First-principles data

We ran DFT (r2SCAN) on PbCuVO4(OH) [Pnma] and found that its E_f is -1.71 eV atom⁻¹. We ran DFT (r2SCAN) on CrGeOS [Cm] and found that its E_f is -0.93 eV atom⁻¹. When La3Cu4Sb4O2 [I4/mmm] is calculated with DFT (r2SCAN), the E_f is -1.36 eV atom⁻¹. When BiCuSnSe3 (bismuth copper tin selenide) [P2_1/m] is calculated with r2SCAN+rVV10, the E_f is -0.32 eV atom⁻¹. When Co3GeSb5 [P2/m] is calculated with DFT (r2SCAN), the E_f is -0.03 eV atom⁻¹. We ran DFT (r2SCAN) on Ca3Ni2P3 (calcium nickel phosphide) [Cmcm] and found that its E_f is -1.04 eV atom⁻¹. When La4Ir2Zn intermetallic [Cm] is calculated with DFT (r2SCAN), the E_f is -0.60 eV atom⁻¹. When KHS3 [P2_1] is calculated with DFT (r2SCAN), the E_f is -0.52 eV atom⁻¹. When Ca4Sb2S [I-42d] is calculated with r2SCAN+rVV10, the E_f is -1.51 eV atom⁻¹. When UNpZr2N4 [P2/m] is calculated with DFT (r2SCAN), the E_f is -1.79 eV atom⁻¹. We ran DFT (r2SCAN) on KIrF5 [C2/c] and found that its E_f is -2.15 eV atom⁻¹. When Sc6P2S [P2_1/c] is calculated with DFT (r2SCAN), the E_f is -1.23 eV atom⁻¹. We ran DFT (r2SCAN) on NiPt5P [P4/mmm] and found that its E_f is -0.25 eV atom⁻¹. When Y4CuGa intermetallic [C2/c] is calculated with DFT (r2SCAN), the E_f is -0.26 eV atom⁻¹. We ran DFT (r2SCAN) on Y2ZnS (yttrium zinc sulfide) [Cmcm] and found that its E_f is -1.34 eV atom⁻¹. We ran r2SCAN+U on MnCmO4 [I4_1/amd] and found that its E_f is -2.41 eV atom⁻¹.